Computed values

Compound, Space group, Functional, Remark, K/G, Speed of sound (longitudinal) [km/s], Transverse sound velocity [km/s], Mean sound speed [km/s], Debye temperature (ΘD) [K], Theoretical minimum κL [W/(m K)]
monoclinic TlPrP₂S₇, P2₁/c, r2SCAN+rVV10, -, 2.14, 3.49, 1.87, 2.09, 214, 0.48
orthorhombic Ni₂RhB, Cmcm, r2SCAN, "metallic, and in good metals electrons carry most of the heat", 3.10, 6.16, 2.92, 3.29, 454, 1.4
trigonal Ba₂Pd₄GaSn, P3̄m1, r2SCAN, "metallic, and in good metals electrons carry most of the heat", 2.83, 3.43, 1.68, 1.89, 192, 0.44
monoclinic La₄GaAl, C2/m, r2SCAN, "metallic, and in good metals electrons carry most of the heat", 1.59, 3.28, 1.92, 2.13, 205, 0.41
tetragonal La₅AgAu₄, P4/mmm, r2SCAN, "metallic, and in good metals electrons carry most of the heat", 3.50, 3.09, 1.41, 1.59, 157, 0.36
orthorhombic HfV₄B₂, Cmmm, r2SCAN, "metallic, and in good metals electrons carry most of the heat", 2.02, 6.49, 3.55, 3.95, 515, 1.4
monoclinic Ca₂Mg₃Rh₂, C2/m, r2SCAN, "metallic, and in good metals electrons carry most of the heat", 2.04, 4.82, 2.63, 2.93, 312, 0.72
VO(S2O7)(SO4), P-1, r2SCAN+rVV10, -, 1.26, 4.04, 2.51, 2.77, 354, 0.93